DFT results

The Tc$_\text{Zr}$ defect in monoclinic ZrO$_{2}$ in P2$_{1}$/c, No. 14 (charge state +1, total spin 1, approximate point group C1) was studied in PBEsol on HSE06 geometries, where its total spin population on the O atoms equals 0.50 electrons, its total spin population on the Tc atoms equals 1.45 electrons and its total spin population on the Zr atoms equals 0.06 electrons.